Computed values

Calculations on CsZnPS4 (P4/n) with r²SCAN+rVV10 yield a calculated band gap Eg of 3.12 eV.
Calculations on Sc₂B₂S (R3̄m) with r2SCAN meta-GGA yield an electrical resistivity of a square nanowire 8 nm wide at room temperature (r2SCAN) of 37.4 μΩ·cm.
With HSE06 hybrid DFT, we obtain for Hg₂SO₄ (mercurous sulfate) (C2) a calculated band gap Eg of 3.34 eV.
With r²SCAN+rVV10, we obtain for NaAlBrCl3 (Cm) a magnetic moment of 0.00 μB per atom.